{"compound": "α-Al2O3", "space_group": "R-3c", "system": "C–C defect pair (C_O–C_O), q = -1, S = 1/2, approximately C1 symmetry", "method": "PBEsol on HSE06 geometries", "total spin population on the Al atoms [electrons]": 0.19, "total spin population on the C atoms [electrons]": 0.67, "total spin population on the O atoms [electrons]": 0.15}